Simulation summary

TiSi (titanium monosilicide) in Pnma, Si vacancy (v$_{\mathrm{Si}}$) diffusion, self-diffusion, lattice parameters b < c < a, rich limits from the pure elements or spontaneous vacancy formation, competing phases neglected
functional: PBEsol on r²SCAN geometries
remark: the same calculation in r2SCAN missed its lab check; diffusion in real samples may be far faster
Ti-rich activation energy for diffusion via equilibrium vacancies: 4.09 eV
Si-rich activation energy for diffusion via equilibrium vacancies: 5.80 eV

NbSi$_2$ (niobium disilicide) in P6$_2$22, vacancy-assisted Mo migration, Nb sublattice, paired with V_Nb, rich limits at the elemental references or the onset of spontaneous vacancy formation, other compounds not considered
functional: optB86b-vdW on r²SCAN geometries
remark: the same calculation in r2SCAN missed its lab check; an upper bound; diffusion in real samples may be far faster
Nb-rich activation energy for diffusion via equilibrium vacancies: 8.45 eV
Si-rich activation energy for diffusion via equilibrium vacancies: 6.85 eV

TiRu in Pm-3m, vacancy-assisted Ge migration, Ru sublattice, paired with V_Ru, rich limits at the elemental references or the onset of spontaneous vacancy formation, other compounds not considered
functional: PBEsol on r²SCAN geometries
remark: the same calculation in r2SCAN missed its lab check; an upper bound; diffusion in real samples may be far faster
Ru-rich activation energy for diffusion via equilibrium vacancies: 6.72 eV
Ti-rich activation energy for diffusion via equilibrium vacancies: 5.21 eV

Ta (tantalum metal) in Im-3m, vacancy-assisted Cd migration, occupying the Ta lattice site, associated with a missing Ta atom
functional: r²SCAN
remark: this method missed its lab check on differences between solutes
activation energy for diffusion including vacancy formation, thermal equilibrium vacancies: 3.87 eV
activation energy for diffusion with a frozen-in vacancy concentration: 0.71 eV